Calculated properties

Within DD-RSH-CAM, H on N's site in BN (F-43m) is found to have a luminescence band width at 300 K for capture of a hole by the defect with charge +1 of 0.96 eV.
Mo substituting for C in 4H-SiC (substitutional site 2b, coordination number 4 with Si ligands, mean bond length at the site 1.88 Å) was studied in DD-RSH-CAM, where its luminescence band width at 300 K for capture of a hole by the defect with charge 0 equals 0.37 eV.
Within HSE06, Si on S's site in 2H-WS2 (P63/mmc) (remark: may be too deep) is found to have a luminescence band width at 300 K for capture of a hole by the defect with charge -2 of 0.23 eV.
Within HSE06, C substituting for N in β-Si$_{3}$N$_{4}$ (No. 176) (2c Wyckoff site, 3 Si neighbors, mean distance 1.73 Å) (remark: not checked against measurements) is found to have an emission bandwidth at 300 K for electron capture by a center of charge 0 of 0.71 eV.
K at an interstitial site in sapphire (Al$_{2}$O$_{3}$) was studied in HSE06 (remark: a lower state may be missing; the carriers may be the host's own; this method missed its lab check on levels), where its luminescence band width at 300 K for capture of a hole by the defect with charge 0 equals 0.83 eV.
Ge substituting for Ce in ceria (CeO$_{2}$) was studied in HSE06, where its emission bandwidth at 300 K for electron capture by a center of charge +3 equals 0.78 eV.
Within DD-RSH-CAM, Li substituting for Si in sinoite (Si$_{2}$ON$_{2}$) is found to have an emission bandwidth at 300 K for electron capture by a center of charge -2 of 0.84 eV.
Al at an interstitial site in ZnTe (zinc telluride) was studied in DD-RSH-CAM (remark: a lower state may be missing; the guest may have taken a host atom's site; this method missed its lab check on levels), where its emission bandwidth at 300 K for electron capture by a center of charge +2 equals 0.32 eV.
Within HSE06, Cr substituting for Ga in GaAs (gallium arsenide) (remark: this method missed its lab check on levels) is found to have an emission bandwidth at 300 K for electron capture by a center of charge 0 of 0.22 eV.
Within HSE06, Ta substituting for Cd in cadmoselite (CdSe) is found to have an emission bandwidth at 300 K for electron capture by a center of charge +3 of 0.31 eV.
Na at an interstitial site in fluorite CaF$_{2}$ was studied in DD-RSH-CAM (remark: a lower state may be missing; the carriers may be the host's own; this method missed its lab check on levels), where its luminescence band width at 300 K for capture of a hole by the defect with charge 0 equals 0.79 eV.
Within HSE06, Pt substituting for Al in GaAl$_{7}$N$_{8}$ (gallium aluminum nitride) (No. 8) (atomically ordered alloy, substitution at the 2a Wyckoff site, 4 neighbouring N atoms, average site–N distance 1.90 Å) is found to have a luminescence band width at 300 K for capture of a hole by the defect with charge -1 of 0.55 eV.